Computed values

compound	case	functional	remark	¹⁷O quadrupole coupling constant (C_Q) [MHz]
amorphous InGaZnO4 (cooled at 270 K/ps)	O atom (bonded to 1 In and 2 Ga; 3.18 Å from the defect) at an O vacancy holding one H (charge +1; as H on metal; the missing O was bonded to 1 In, 1 Ga and 1 Zn; nearest metals Ga at 2.0 Å, In at 2.1 Å, Zn at 2.7 Å, In at 3.1 Å and Ga at 3.4 Å)	HSE06 on r2SCAN geometries	such values missed their lab check; a learned potential made the glass	5.87